| formula | symmetry | theory | remark | result |
|---|---|---|---|---|
| Ge3TeSe2 | No. 36 | HSE | - | calculated electronic band gap of a single layer 1.99 eV |
| Sm(NH2SO3)3·2H2O | No. 2 | HSE | 4f levels left out | calculated electronic band gap of a single layer 7.02 eV |
| WS2 | No. 187 | HSE | - | calculated electronic band gap of a single layer 2.33 eV |
| ScVCl6 | C2/c | HSE | - | calculated electronic band gap of a single layer 2.96 eV |
| Tl2SrGeO4 | Pmn21 | r2SCAN+rVV10 | - | calculated electronic band gap of a single layer 3.07 eV; calculated energy gap of an isolated layer including spin–orbit effects 2.97 eV |
| Tl(IO3)3 | No. 148 | HSE | - | calculated electronic band gap of a single layer 3.95 eV |
| Fe2VSe4 | No. 8 | r2SCAN+rVV10 | - | calculated electronic band gap of a single layer 0.00 eV |
| Mg2Al2S5 | No. 164 | HSE | - | calculated electronic band gap of a single layer 3.01 eV |
| PtIrSe4 | No. 10 | r2SCAN+rVV10 | - | calculated electronic band gap of a single layer 0.00 eV; calculated monolayer Eg (gapped spin channel) 1.35 eV |
| AgSbI | P-1 | HSE | - | calculated electronic band gap of a single layer 1.44 eV |
| NaClO4·2H2O | No. 2 | HSE | - | calculated electronic band gap of a single layer 7.58 eV |
| ZrI2 | No. 31 | HSE | - | calculated electronic band gap of a single layer 0.85 eV |